DFT results

## gaseous Fe(tfac)3, tfac: trifluoroacetylacetonato
ωB97M-V//PBE0-D3(BJ) results
remark: a ground state's spin is unsure
energy of the doublet relative to the sextet: 35.2 kJ/mol
energy of the quartet relative to the sextet: 65.7 kJ/mol

## gaseous Fe(guan)3, guan: N,N'-diisopropyl-2-dimethylamidoguanidinato
ωB97M(2)//PBE0-D3(BJ) results
remark: a ground state's spin is unsure
energy of the doublet relative to the sextet: -23.7 kJ/mol
energy of the quartet relative to the sextet: 32.0 kJ/mol

## gaseous Fe(thd)3, thd: 2,2,6,6-tetramethyl-3,5-heptanedionato
ωB97M(2)//PBE0-D3(BJ) results
remark: a ground state's spin is unsure
energy of the doublet relative to the sextet: -26.0 kJ/mol
energy of the quartet relative to the sextet: 41.0 kJ/mol

## gaseous Fe(iPr-fmd)3, iPr-fmd: N,N'-diisopropylformamidinato
r2SCAN-D4//PBE0-D3(BJ) results
remark: a ground state's spin is unsure
energy of the doublet relative to the sextet: 16.4 kJ/mol
energy of the quartet relative to the sextet: 54.4 kJ/mol

## gaseous Fe(hfac)3, hfac: hexafluoroacetylacetonato
PBE0-D3(BJ) results
remark: a ground state's spin is unsure
energy of the doublet relative to the sextet: 66.2 kJ/mol
energy of the quartet relative to the sextet: 80.8 kJ/mol